With PW91, we obtain for the CrSi₂ (110) surface (I4/mmm, no. 139) (8.7 Å film) (remark: doubtful) a vacuum work function of 4.2 eV. Measurements on CrSi2 (C40, P6222) find a work function of 3.9 eV.

Calculations on the (010) surface of TiSi (Cmmm) (6.2 Å film) with PBEsol yield a vacuum work function of 3.6 eV.

With vdW-DF2, we obtain for the (110) surface of IrO2 (Pa-3) (3.4 Å film) a vacuum work function of 5.0 eV.

With LDA, we obtain for the theta-CuAl₂ (101) surface (I4/mcm, no. 140) (3.8 Å film) a vacuum work function of 4.6 eV.

With PBE, we obtain for a (001) film of WSi2 (about 8 Å thick, with Ge for the outermost Si) a vacuum work function of 4.5 eV.

Calculations on the D023-Ga₃Zr (100) surface (6.0 Å film) with r2SCAN yield a vacuum work function of 4.3 eV.

With PBE, we obtain for the ordered Ta₀.₄Nb₀.₆N (010) surface (Amm2, no. 38) (14.8 Å film) a vacuum work function of 4.5 eV.

Calculations on the corundum-type V₂O₃ (0001) surface (7.2 Å film) with PBE yield a vacuum work function of 3.3 eV. In the lab, V2O3 (R-3c) shows a work function of 4.9 eV (average for clean surface).